r2SCAN-D4//ωB97X-D3(BJ) predicts that dissociative electron attachment to gas-phase RhF(NH₂) producing RhF⁻ and NH₂ (remark: not checked against measurements; a ground state's spin is unsure; an electronic state is unsure) has a minimum energy thermochemically required for the reaction at 0 K of 1.53 eV.
B2GP-PLYP-D3(BJ)//ωB97X-D3(BJ) gives the dissociative attachment process e + TaI₄ → I⁻ + TaI₃ in the gas phase (remark: not checked against measurements; a ground state's spin is unsure) a minimum energy thermochemically required for the reaction at 0 K of 0.50 eV.
ωB97M-V//ωB97X-D3(BJ) predicts that the dissociative attachment process e + GaHCl₂ → Cl⁻ + GaHCl in the gas phase (remark: not checked against measurements) has a minimum energy thermochemically required for the reaction at 0 K of 0.74 eV.
PBE0-D3(BJ)//ωB97X-D3(BJ) predicts that the gas-phase dissociative ionization e⁻ + Ru(CO)(CNMe) → Ru(CNMe) + CO⁺ + 2 e⁻ (CNMe: methyl isocyanide) (remark: not checked against measurements; a ground state's spin is unsure) has a minimum energy thermochemically required for the reaction at 0 K of 16.01 eV.